Calculated properties

Q: What does HSE06 give for Nb2Ru3Sn2 [R3m, No. 160] (applied [1-100]–[11-20] shear of +2.25%)?
A: The mean nearest-neighbour (NN) spacing is 2.645 Å, the shortest Nb–neighbor distance in the first coordination shell is 2.632 Å and the first-shell Nb bond distance (max.) is 3.086 Å.

Task: estimate the SCAN result for Zr3Ti3C2N4 [Pmm2].
Answer: theoretical Eg 0.00 eV

Q: What does PBEsol give for LaMnIn5 [P4/mmm]?
A: The enthalpy of formation is -0.25 eV per atom.

Q: What does HSE06+D3 give for C7H5P [Pc] (at 1 GPa)?
A: The theoretical Eg^dir is 3.942 eV.